First-principles data

a-SiO2 with 4.1 OH/nm², reaction O-H* + O-Hf(NEtMe)3* → (O)2Hf(NEtMe)2* + HNEtMe (later ligand exchange; following O-H* + Hf(NEtMe)4 → O-Hf(NEtMe)3* + HNEtMe; the grafted Hf is bonded to one O of the surface), 1.45 nm² supercell by ωB97M-V//r2SCAN+rVV10 (remark: r2SCAN+rVV10 missed its lab check on barriers; may be largely strain; one patch of a glass that a learned potential made) → activation energy Ea 0.26 eV, reverse barrier from the adsorbed products 1.02 eV, maximum uphill energy along the full pathway through desorption, from any state to any later one 0.69 eV
otherwise H-terminated Si(001)-(2×1), reaction SiH2* → Si* + H2(g) (elimination from an adsorbed fragment; the group's H leaves with one of its own H atoms) bridging neighbouring atoms of two dimers in one row (Si and Si), 2.36 nm² supercell by RPBE//r2SCAN+rVV10 (remark: not checked against measurements) → activation energy Ea 1.86 eV, reverse barrier from the adsorbed products 0.79 eV
hydrogen-terminated germanium (110) with one Ge-H bond per top-layer atom, etch step (*Ge)(*GeH)2GeH + H2O(g) + H2O(g) → (*Ge)(*GeH)2Ge(OH) + H2(g) + H2O(g) (H2O replacing H, with a second H2O as the proton's relay), cell area 1.36 nm² by HSE06-D3(BJ)//r2SCAN+rVV10 with a CCSD(T) cluster correction (remark: r2SCAN+rVV10 missed its lab check on barriers) → activation energy from the adsorbed state 2.18 eV, transition-state energy relative to the separated reactants 1.74 eV, reverse barrier from the adsorbed products 2.07 eV
clean (110) surface of NiAl, reaction aniline → C6H6N* + H* (by C-H scission), surface cell area 0.92 nm² by rev-vdW-DF2//r2SCAN+rVV10 (remark: r2SCAN+rVV10 missed its lab check on barriers) → activation barrier from the adsorbed state 1.24 eV, transition-state energy relative to the separated reactants 0.26 eV
Cl-passivated Si(001)-(2×1) with one Ge atom immediately below the reaction site, reaction SiCl2(g) + Cl* → SiCl3* (insertion in a surface bond) at a surface Si atom, 2.36 nm² supercell by rev-vdW-DF2//r2SCAN+rVV10 (remark: not checked against measurements) → activation energy from the adsorbed state 0.36 eV, transition-state energy relative to the separated reactants 0.11 eV, activation energy for the back reaction 1.43 eV, overall reaction barrier, maximum energy rise from any state to a subsequent state 0.36 eV
amorphous Si3N4 with 4.3×10¹⁴ cm⁻² NH2 and 4.3×10¹⁴ cm⁻² NH, reaction RuO4 → RuO4* (in which the surface's Si-N bond parts) at a full inhibitor layer of butylamine (bound by BuNH2 → C4H11N*; 1.7 per nm²), less one molecule per cell,, surface cell area 1.16 nm² by rev-vdW-DF2//r2SCAN+rVV10 (remark: not checked against measurements; a lower path may exist; from a constrained structure, not a true saddle; its edge-sharing tetrahedra may be unusually reactive; one patch of a glass that a learned potential made; the adsorbed precursor is ionized, so this holds only at about one per cell; the slab has a lower form) → activation barrier from the adsorbed state 2.49 eV
hydroxylated monoclinic ZrO2(-111) with 4.5 bridging OH nm⁻², reaction O-H* + Mo(C6H6)2 → O-Mo(C6H6)(C6H6·H)*, surface cell area 1.33 nm² by r2SCAN+rVV10 (remark: this method missed its lab check on barriers; a lower path may exist; from a constrained structure, not a true saddle) → activation barrier from the adsorbed state 2.88 eV
a-Al2O3 (7.2 OH/nm²), reaction O-H* + SiMe2(NMe2)2 → O-SiMe2(NMe2)* + HNMe2 (SiMe2(NMe2)2 = bis(dimethylamino)dimethylsilane), surface cell area 1.11 nm² by ωB97M-V//r2SCAN+rVV10 (remark: r2SCAN+rVV10 missed its lab check on barriers; a higher saddle may lie on the way; one patch of a glass that a learned potential made; the slab has a lower form) → activation barrier from the adsorbed state 1.01 eV, transition-state energy relative to the separated reactants -0.51 eV
otherwise hydrogen-terminated 4H-SiC(0001) surface with steps one bilayer high, reaction H2(g) + Cl* → H* + HCl(g) (exchange with a surface group; the two bonds swap partners) at a surface C atom at a step's edge, H on an adjacent C, 2.62 nm² surface cell by RPBE//r2SCAN+rVV10 (remark: not checked against measurements; other bonds change too) → activation energy from the adsorbed state 2.39 eV, transition-state energy relative to the separated reactants 2.40 eV, reverse barrier from the adsorbed products 3.85 eV